Calculated properties

amorphous InGaZnO4 with 6.9 OH groups/nm², surface O atom (bonded to H and Ga, and to In of the adsorbate; donating an H bond to O; 1.9 Å below the adsorbate-free surface's top heavy atom; one of 2 alike) beside intact adsorbed InCl3, 0.86 nm⁻² coverage by HSE06 ΔSCF on r2SCAN+rVV10 geometries (remark: its lab check passed, but had no case like this; one small patch, and a learned potential made the glass; the surface is metastable, as it has a lower form; partly dissociated, with a bond stretched by over 18%; a bond of the surface opens) -> BE(O 1s) relative to E_vac of the surface prior to adsorption (single-line experimental calibration) 535.76 eV, O 1s CLS relative to the substrate component 1.22 eV
amorphous SiO2 with 4.1 OH/nm², HfCl4 adsorbed on a full inhibitor layer of methanesulfonic acid (bound by MeSO3H + OH* → CH3SO3* + H2O; 3.4 per nm²), surface cell area 1.45 nm² by transition-state theory on r2SCAN+rVV10 (remark: not checked against measurements; one patch of a glass that a learned potential made; the slab has a lower form; with estimated vibrations) -> Arrhenius activation energy E_a,des for desorption of the intact molecule, T = 250 °C 1.29 eV, log10 of the pre-exponential factor for molecular desorption in s⁻¹ at 250 °C 18.7, log10[k_des,mol (s⁻¹)] at 150 °C 3.4, log10[k_des,mol (s⁻¹)] at 250 °C 6.3, log10[k_des,mol (s⁻¹)] at 350 °C 8.3